{"compound": "hexagonal niobium diboride", "method": "r2SCAN", "D(E) averaged from about 0.4 eV below to about 0.4 eV above EF [states/eV per atom]": 0.328}
{"compound": "iron(II) niobate", "space_group": "C2/m", "expt.": "FeNb2O6 (Pbcn): ordered moment = 3.87 μB (for Fe, 4.2 K)", "method": "HSEsol", "maximum local spin moment [μ_B]": 3.548}
{"compound": "GaScInN3", "space_group": "Cc", "method": "SOGGA11", "electron band mass [m0]": 0.31}
{"compound": "ScAuSn", "space_group": "P63mc", "system": "(10-10) surface, 11.8 Å film", "method": "r2SCAN", "E_surf [J m-2]": 1.4}
{"compound": "As5 La8 P1", "space_group": "I-4", "method": "HSE06", "bulk modulus B0 [GPa]": 66}
{"compound": "Ga1 In3 O6", "space_group": "R-3", "system": "Zn on the Ga site (site 2 of 2), 1 in every 4 substituted", "method": "LDA", "energy of substitution [eV]": 3.1}
{"compound": "Bi1 Ga1 O3(11-20)", "space_group": "R-3", "system": "film 7.8 angstroms in thickness", "method": "HISS", "CBM depth below vacuum [eV]": 2.9}
{"compound": "kesterite CZTS", "system": "Na on the Zn site, 1 in every 4 substituted", "method": "r2SCAN", "remark": "doubtful", "energy of substitution [eV]": 0.2}
{"compound": "La4InGa2", "space_group": "R-3m", "system": "(10-11) surface, 13.4 Å film", "method": "HSE06", "D(E) averaged from about 0.2 eV below to about 0.2 eV above EF [states/eV per atom]": 0.603}
{"compound": "TiSi6C7", "space_group": "Imm2", "system": "B substituting for C (site 2 of 4), 7.14% B", "method": "r2SCAN", "unit-cell edge length a [Å]": 3.108, "lattice parameter b [Å]": 22.07, "c [Å]": 4.449, "average nearest-neighbor distance at the 4-coordinate dopant site [Å]": 1.972, "relative change in mean atomic volume [%]": 1.697}
{"compound": "In2 Sb4 Sn1 Zn1", "space_group": "I-42m", "method": "PBEsol", "remark": "without LO-TO splitting", "highest-frequency Γ mode without LO–TO splitting [1/cm]": 190}
{"compound": "C3 Hf8 N4", "space_group": "C2/m", "system": "B on the C site (site 1 of 2), 1 in every 6 substituted", "method": "PBEsol", "D(E) averaged from about 0.4 eV below to about 0.4 eV above EF [states/eV per atom]": 0.229}
{"compound": "Cd4 Hg1 S4 Te1(010)", "space_group": "Imm2", "system": "film 8.5 angstroms in thickness", "method": "LDA", "IP [eV]": 5.5}
{"compound": "wolframite-type scandium tantalate", "space_group": "P2/c", "system": "Br on the O site (next to 2 Sc and 1 Ta), 1 in every 16 substituted", "method": "optB88-vdW", "remark": "doubtful: differences from other cells or methods may come from unequal k-meshes, smearings or other settings", "maximum local spin moment [μ_B]": 0.457}
{"compound": "Pd7 Ru1", "space_group": "Fm-3m", "system": "neutral interstitial O atom, Ru-rich limit, 32-atom supercell", "method": "MACE-MPA-0 (machine-learned potential)", "formation enthalpy [eV]": 0.7}
{"compound": "Rh3 V1", "space_group": "Pm-3m", "system": "Sb on the Rh site, 1 in every 24 substituted", "method": "HSE12s", "D(E) averaged from about 0.4 eV below to about 0.4 eV above EF [states/eV per atom]": 0.455}